Computed values

crystal & symmetry & method & remark & low-frequency dielectric constant & experiment \\
\hline
ilmenite-type LiTaO3 & R-3 & DFT (PBEsol) & - & 19.6 & LiTaO3 (LiNbO3 type, R3c): static permittivity 47 (single crystal, at 1 kHz) \\
LaY₃O₄I₄ & I4mm, tetragonal & PBE+D3(BJ) & - & 13.5 & - \\
SrCd₃F₈ & Pm3̄m, cubic & DFT (PBEsol) & - & 8.2 & - \\
Ga₄Al₂P₃N₃ & C222, orthorhombic & DFT (PBEsol) & doubtful & 13.2 & - \\
ordered BaZr₀.₅Ti₀.₅O₃ & Fm3̄m, cubic & DFT (PBEsol) & doubtful: two programs disagree under PBEsol & 104.7 & - \\
NaMgP & Cmc2₁, orthorhombic & DFT (PBEsol) & doubtful & 11.2 & - \\
YSc3In2N6 & Pmmm & DFT (PBEsol) & doubtful & 101.6 & - \\
MgHfO₃ & R3̄, rhombohedral & DFT (PBE) & - & 14.9 & - \\